r²SCAN run on Mn2FeAl [Pmmm], (111) surface, ending in Mn2FeAl over Mn2FeAl finished: mean surface energy = 1.87 J/m², mean tensile surface stress averaged over directions = 0.6 N/m
r2SCAN+rVV10 run on Hg5 S1 Se4 [R3m], (10-11) facet, terminated by a half layer of Hg over Se, Hg, Se, Hg, Se, Hg and S and, on the other side, terminated by a half layer of Hg over Se, Hg and S finished: mean surface energy = 0.38 J/m², mean tensile surface stress averaged over directions = 0.2 N/m
r²SCAN run on Cu2 La1 O4 [C2/c], (111) facet, terminated by Cu over O and, on the other side, terminated by O over LaO finished: mean surface energy = 1.07 J/m², filled surface states above valence top = 0.25 eV, mean tensile surface stress averaged over directions = 1.3 N/m
r²SCAN run on Au1 In1 Tb1 [P-62m], (10-10) facet, terminated by Au1 In1 Tb1 over In and, on the other side, terminated by In over Au finished: mean surface energy = 1.31 J/m², mean tensile surface stress averaged over directions = 1.2 N/m
r²SCAN run on Al21 Pd8 [I4_1/a], (100) facet, terminated by Al over Al and Al and, on the other side, terminated by Al over Al and PdAl3 finished: mean surface energy = 1.27 J/m², mean tensile surface stress averaged over directions = 1.8 N/m
r²SCAN run on rock-salt GaTe [Fm-3m], (111) facet, terminated by Te over Ga and, on the other side, terminated by Ga over Te finished: mean surface energy = 0.18 J/m², mean tensile surface stress averaged over directions = 0.0 N/m
r²SCAN run on Cu2 Dy1 Ga1 O7 Sr2 [Ima2], (411) facet, terminated by Sr over Cu2O4 (out of Cu2O5) and Dy2O and, on the other side, terminated by O over O (out of Cu2O5) and Sr finished: mean surface energy = 1.13 J/m², mean tensile surface stress averaged over directions = 1.3 N/m
r²SCAN run on Ag2 Ca3 Pd1 [P4/mmm], (001) facet, terminated by Ca over Pd and, on the other side, terminated by Ag over Ca and Ag finished: mean surface energy = 0.79 J/m², mean tensile surface stress averaged over directions = 0.3 N/m
r2SCAN+rVV10 run on Cu1 In1 Mg2 Se4 [Cm], (20-1) facet, terminated by Mg over Se and, on the other side, terminated by In over Se finished: mean surface energy = 0.54 J/m², mean tensile surface stress averaged over directions = 0.2 N/m
r²SCAN run on Al2 C1 Ga1 [P6_3/mmc], (0001) facet, terminated by Al over C and, on the other side, terminated by Ga over Al finished: mean surface energy = 1.66 J/m², mean tensile surface stress averaged over directions = 0.3 N/m
r²SCAN run on Sr2MgZn4Sn3 [P-4m2], (100) surface, ending in SrMgZn2Sn over SrZn2Sn2 and, on the other side, ending in SrZn2Sn2 over SrMgZn2Sn finished: mean surface energy = 0.78 J/m², mean tensile surface stress averaged over directions = 1.1 N/m
r²SCAN run on Ba1 Pd5 [P6/mmm], (0001) facet, terminated by BaPd2 over 3 Pd and, on the other side, terminated by 3 Pd over BaPd2 finished: mean surface energy = 1.40 J/m², mean tensile surface stress averaged over directions = 1.3 N/m
r²SCAN run on Bi15 O24 Y1 [Pm], (011) facet, terminated by 2 O over O and 2 O and, on the other side, terminated by O over 2 O and 3 O finished: mean surface energy = 0.40 J/m², mean tensile surface stress averaged over directions = 0.1 N/m
r2SCAN+rVV10 run on Se5 Zr1 [Cmcm], (041) facet, terminated by Se over a half layer of Se, Se, Zr, Se, Se, a half layer of Se, Se, Se, 2 Se and Se and, on the other side, terminated by Se over a half layer of Se, Zr, Se, a half layer of Se, Se, Se, 2 Se and Se finished: mean surface energy = 0.25 J/m², mean tensile surface stress averaged over directions = 0.1 N/m
r²SCAN run on Ag3 O4 P1 [P-43n], (211) facet, terminated by 2 O over Ag and, on the other side, terminated by O over Ag finished: mean surface energy = 0.54 J/m², filled surface states above valence top = 0.17 eV, mean tensile surface stress averaged over directions = 0.3 N/m
r2SCAN+rVV10 run on As4 Cd2 Si1 Sn1 [I-4], (110) facet, terminated by CdSiAs2 over As and, on the other side, terminated by As over CdSn finished: mean surface energy = 0.73 J/m², mean tensile surface stress averaged over directions = 0.8 N/m